Calculated properties

## rhombohedral LAO (R-3c, No. 167), defect pair of Al-site Mg and O-site N, charge +2, C1 symmetry, further mode above the host's phonon bands: the 2nd highest of 3, largest on an O with 2 Al and 3 La as neighbours
DFT (r2SCAN) results
harmonic frequency ω: 850 1/cm

## a-In–Ga–Zn–O with cation ratio In:Ga:Zn = 1:4:1, O atom (neighbours Ga at 1.84 Å (which has 5 O), Ga at 2.09 Å (6 O), In at 2.20 Å (5 O), Ga at 2.25 Å (4 O); 2.43 Å from the defect) at an O vacancy (charge 0; the missing O was bonded to 3 Ga; nearest metals Ga at 1.5 Å, Ga at 1.7 Å, Ga at 2.3 Å, Ga at 3.1 Å and Zn at 3.1 Å), broadening width 1 eV, energies corrected to reproduce the experimental peak in ZnO
LAK with a full core hole on r2SCAN geometries results
remark: such values missed their lab check; a learned potential made the glass
O K-edge absorption onset at a cross section of 0.25 Mb: 531.79 eV
centre of gravity of the oxygen K-edge X-ray absorption spectrum over 528–548 eV: 538.75 eV
O K-edge NEXAFS peak position (1st of 4): 533.4 eV
O K-edge absorption peak energy (2nd of 4 peaks): 535.4 eV
O K-edge XANES peak position (peak 3 of 4): 539.6 eV
O K-edge XAS peak position (4th of 4 peaks): 545.2 eV

## Ru transport along the coincidence interface of Rh(111) with SiO2(0001) (α-quartz, O-terminated), near-coincidence 13:4 cell, rotated through 13.9°, SiO2 layer under -1.5% and -1.5% in-plane strain
DFT (r2SCAN) results
remark: this method missed its lab check; an idealized interface; not relaxed in its magnetic state
activation energy in the easiest direction minus the bulk value: -1.23 eV
activation enthalpy of s·δ·Dgb relative to volume diffusion, lowest-energy direction: -1.47 eV

## periclase (magnesium oxide), defect pair of Mg-site Li and the H interstitial, charge -1, spin 1/2, about C3v symmetry, nucleus: O with 6 Mg at 2.07 to 2.14 Å and 1 H at 2.28 Å, 2.28 Å from the atom with the most spin
r2SCAN on HSE06 geometries results
remark: this charge is never the stable one
¹⁷O quadrupole coupling constant: 0.14 MHz
integrated spin magnetization in the atom's Voronoi volume: 0.034 electrons

## β-Si3N4(0001) with OH and NH coverages of 6.0 and 6.0 nm⁻², band of the bend of OH bonded to Si (4 modes per cell) at the reacting site before the step O-H* + Hf(NMe2)4 → O-Hf(NMe2)3* + HNMe2, computational cell 1.5 nm² in area
DFT-PBEsol results
remark: such values missed their lab check in r2SCAN+rVV10
intensity-weighted average harmonic wavenumber: 1033 1/cm

## gaseous Zr(OiPr)4, name: tetraisopropoxozirconium
binary-encounter-Bethe (BEB) theory on G0W0 levels//ωB97X-D3(BJ) results
remark: not checked against measurements
total electron ionization (EI) cross-section maximum: 47.6 Å²
energy of the electron-impact ionisation cross-section maximum: 77 eV

## amorphous SiO2 with 4.1 F per nm², etch step (*O)SiF3 + H2O(g) → *OH + SiF3(OH)(g) (H2O breaking the last Si-O back bond; once the site has reacted with 2 HF), at the Si that starts bonded to F at 1.56, F at 1.57, F at 1.57 and O at 1.60 Å, whose 1.60 Å bond breaks, 1.45 nm² cell
r2SCAN+rVV10 results
remark: one patch of a glass that a learned potential made; one site of one small amorphous model; the surface is metastable, as it has a lower form
change Δp in the outward component of the cell's electric dipole moment from the starting surface to the activated complex: 0.31 e Å
shift in the out-of-plane dipole per cell relative to the pre-step surface (positive toward vacuum, after reaction and loss of any volatile product): 0.16 e Å

## water-induced Si–N bond scission in aqueous SiF3-NHBH2 (a molecular model of SiBN), neat H₂O, associative path, 3 added explicit H₂O
ωB97M-V/SMD//B3LYP-D4 results
remark: this method missed its lab check; in ωB97M-V/SMD it lies below a neighboring minimum, so is no barrier from that side
Gibbs free energy of TS3 (Si-N bond cleavage) relative to the separated reactants at 25 °C: 12.7 kJ/mol

## aqueous [TiF3(H2O)3]⁺/[TiF3(H2O)3] redox couple
LC-ωPBE-D3(BJ)/SMD//B3LYP-D4 with no outer waters and a literature proton hydration energy results
remark: the same calculation in ωB97M-V/SMD missed its lab check; the method's mean absolute error on like measurements is 0.44 V
standard electrode potential relative to the standard hydrogen electrode (SHE): 0.28 V

## Mn substituting for Ti at the (113) twin boundary in C54 TiSi2, substituting for Ti 3.5 Å from the boundary plane, one solute atom per 0.72 nm², with a the shortest axis and c the longest
DFT (r2SCAN) results
remark: not checked against measurements
solute segregation energy, referenced to a substitutional site in bulk TiSi2 (negative values favour segregation): -0.11 eV

## cubic Sc2O3 (Ia-3), Ti migration by the interstitial mechanism, path: the lowest for long-range travel, charge +2
DFT (r2SCAN) results
remark: the supercell may bias an open shell's anisotropy; not checked against measurements
ΔP_min, lowest principal value of the transition-state elastic dipole tensor less the orientational average of the ground-state one (P > 0 for expansion): -10.8 eV
ΔP2 (ΔP1 ≤ ΔP2 ≤ ΔP3), principal values of the saddle-point elastic dipole minus the orientation-averaged ground-state dipole, positive = expansive: 2.2 eV
largest principal value of the saddle-point elastic dipole tensor relative to the orientationally averaged ground-state dipole tensor (positive for lattice expansion): 16.8 eV

## slab model of the orthorhombic Pca21 ZrO2 (001) surface (free-standing, 3 cation layers), polar axis along c, 1×2 supercell, 1 O²⁻ transferred from the negative to the positive surface per 53 Å²
r2SCAN+rVV10 results
remark: not checked against measurements; it may have no barrier to the lower form; only metastable
E − E_min (E_min: lowest energy found for this film): 253 meV per cation

## a C dangling bond (backed by three Si) with added SH near the interface of SiO2 on the polar faces of 4H-SiC, 1.0 Å into the 4H-SiC from interface 2, the C face, (000-1), of 4H-SiC against SiO2
HISS results
remark: one site in one model; the site was built around H, so may be tight; a lower structure may be missing; a nearby site is lower; a lower state of another sort isn't counted; its depth differs with its charge; not checked against measurements
BE relative to a free SH radical (positive = bound), charge state +1 initial and final: 1.46 eV
binding energy (positive if bound) relative to a free SH radical (Fermi level at the VBM of 4H-SiC): 1.30 eV

## tetragonal tungsten disilicide (WSi2) (I4/mmm, No. 139), zirconium impurity atoms dissolved, Δμi ≤ 0 and vacancy E_f ≥ 0 as the only bounds on the rich limits, no limits from other compounds
RPBE on r2SCAN geometries results
remark: the same calculation in r2SCAN missed its lab check; may not be converged with the cell's size; this route is in doubt
equilibrium Ea for W-vacancy-assisted diffusion from the ground-state site, W-rich: 9.21 eV
activation energy for W-vacancy-mediated diffusion at equilibrium under Si-rich conditions, referenced to the most stable site: 8.30 eV

## a-In–Ga–Zn–O with cation ratio In:Ga:Zn = 3:1:1, O atom (bonded to 3 In and 1 Zn; 3.78 Å from the defect) at interstitial H (charge -1; as H on metal; nearest metals Zn at 1.6 Å, In at 1.9 Å, In at 2.3 Å, Zn at 3.0 Å and Zn at 3.5 Å)
LAK on r2SCAN geometries results
remark: such values missed their lab check; a learned potential made the glass; usually not the lowest form at this charge
¹⁷O quadrupolar coupling constant C_Q: -1.56 MHz

## NH2* → NH* + H* step on the (101) face of Al/Cu-terminated θ-CuAl2
rev-vdW-DF2 results
N-H bond length in the transition state (breaking bond): 1.52 Å
imaginary frequency of the transition state (magnitude, rigid slab): 1256 1/cm
net QTAIM charge on the adsorbate in the transition state: -1.29 e
ZPE(TS) − ZPE(reactant state): -0.22 eV

## HfO2 (P42/nmc), Rh on Hf's site
DD-RSH-CAM results
remark: less sure for a partly filled d or f shell
(−2/−3) CTL above the VBM: 4.96 eV
(−2/−3) CTL below the CBM: 2.38 eV

## Cs/1T-ZrS2 monolayer with one upper-face S monovacancy (one Cs atom, no substrate)
HSE06+rVV10 on r2SCAN+rVV10 geometries results
remark: the same calculation in r2SCAN+rVV10 missed its lab check; a site away from the opening is lower
adsorption energy at the most stable site, relative to the isolated atom (positive = bound): 2.88 eV
lowest-energy-site energy with respect to an adatom on the pristine monolayer: 0.19 eV

## a-In–Ga–Zn–O with cation ratio In:Ga:Zn = 1:3:6, Zn atom (with a share of the trapped electrons; neighbours O at 1.85, 1.85 and 1.99 Å; nearest metal Ga at 2.83 Å; 2.65 Å from the defect) at an O vacancy (charge 0; the missing O was bonded to 4 Zn; nearest metals Zn at 1.6 Å, Zn at 1.8 Å, Zn at 1.9 Å, Zn at 2.6 Å and Ga at 3.5 Å)
DFT (r2SCAN) results
remark: not checked against measurements; a learned potential made the glass; with the core hole its sign may differ
initial-state ΔBE(Zn 1s) vs. the Zn mean in the defect-free film: 0.71 eV
initial-state contribution to the Zn 1s binding energy shift, referenced to the same atom with no defect present: 0.65 eV

## amorphous In-Ga oxide (In:Ga = 1:2), O atom (bonded to 1 In and 2 Ga at 1.82 to 2.19 Å), defect-free, quenched sample 4
r2SCAN with semicore states results
remark: such values missed their lab check; a learned potential made the glass
¹⁷O quadrupolar coupling constant C_Q: 6.14 MHz

## bilayer of GaSe-type GaInS2 (S-In-Ga-S from the bottom) on SnS2 sliding from AbC AbbA to AbC BccB stacking, registry given bottom first, anions in caps, strained to a shared lattice constant a
rev-vdW-DF2 results
remark: not checked against measurements
unit-cell parameter: 3.705 Å
change in electrostatic potential difference across the slab (vacuum above minus vacuum below): -3.8 mV
magnitude of ΔP_2D/2 on switching (out-of-plane dipole per unit area): 0.017 pC/m
peak interlayer shear stress (out of AbC AbbA stacking): 341 MPa

## 4H-silicon carbide (P63mc, No. 186), Si-site S, 4H polytype, charge -1, spin 1/2, on the quasi-cubic site of Si, about Cs symmetry, nucleus: S with 3 C at 1.87 to 1.92 Å, part of the defect, 1.91 Å from the atom with the most spin
r2SCAN on HSE06 geometries results
remark: the isotropic part lacks core polarization
isotropic ³³S hyperfine constant: 682 MHz
b(³³S) [A∥ = a + 2b]: 10.7 MHz

## H-covered Si(001)-2×1 with rebonded SB steps, reaction SiH3(g) + H* → SiH4(g) (abstraction by a radical) at a surface Si atom that is rebonded to a step, 4.73 nm² cell
transition-state theory on HSE06-D3(BJ)//r2SCAN+rVV10 with a CCSD(T) cluster correction results
remark: r2SCAN+rVV10 missed its lab check on barriers; a barrierless path may exist
lg(r/s⁻¹) per free surface site, gas → TS, 1 Torr, 400 °C: 4.2
lg(r/s⁻¹) per free surface site, gas → TS, 1 Torr, 600 °C: 4.3
lg(r/s⁻¹) per free surface site, gas → TS, 1 Torr, 800 °C: 4.4
lg(r/s⁻¹) per free surface site, gas → TS, 1 Torr, 1000 °C: 4.5

## orthorhombic nickel monosilicide (NiSi) (Pnma, No. 62), tungsten atoms randomly occupying nickel lattice sites, 6.2 defects per 100 lattice sites, i.e. 12% of the Ni sublattice, static lattice, directionally averaged
PBEsol + Kubo-Greenwood results
remark: a cell changed shape, which a film might not allow
residual electrical resistivity: 147 μΩ·cm
residual electrical resistivity normalized by defect concentration: 24 μΩ cm per % of sites